When *CH3CH(CH3)CH2C(CH3)CH3 → *CH3CH(CH3)CHC(CH3)CH3 + *H over Ru(10-15) is calculated with rev-vdW-DF2, the stretched C-H bond length in the TS geometry (bond breaking) is 1.49 Å, the ν_imag of the transition state (magnitude, slab frozen) is 742 cm^-1, the net adsorbate charge at the transition state from Bader analysis is -0.14 e and the ZPE(TS) − ZPE(reactant state) is -0.10 eV.